Calculated properties

1. CsCoBr3 (P63/mmc), bands: r2scan, kelvin: 600: r2SCAN+DMFT on the frontier bands at 600 K instantaneous local moment along one axis by DMFT on the frontier bands 2.99 μB
2. Sr2ZrNbO6 (P21/c), bands: r2scan, kelvin: 600: r2SCAN+DMFT on the frontier bands at 600 K instantaneous local moment along one axis by DMFT on the frontier bands 1 μB